Calculated properties

Q: What does PBEsol give for CdAg2GeTe2Se2 [C2] (+1.5% biaxial strain parallel to (100), zero out-of-plane strain)?
A: The energy difference ΔE with respect to the unstrained lattice is 3.968 meV atom⁻¹ and the average in-plane stress (σ_xx + σ_yy)/2 (tensile > 0) is 1.454 GPa.

Q: What does PET-OMat-S (machine-learned potential) give for CoSb2-type iridium pernitride (-1.5% [100] uniaxial strain)?
A: The energy difference ΔE with respect to the unstrained lattice is 4.444 meV atom⁻¹ and the σ_uniaxial (tensile > 0) is -10.13 GPa.

Q: What does EAM (force field) give for MoW4Ta2 [R-3m] (+1.6% [0001] uniaxial strain)?
A: The energy difference ΔE with respect to the unstrained lattice is 4.038 meV atom⁻¹ and the σ_uniaxial (tensile > 0) is 4.872 GPa.

Q: What does LDA give for cubic antiperovskite SnCa3O (+2.25% biaxial strain parallel to (110), zero out-of-plane strain)?
A: The energy difference ΔE with respect to the unstrained lattice is 9.958 meV atom⁻¹ and the average in-plane stress (σ_xx + σ_yy)/2 (tensile > 0) is 3.229 GPa.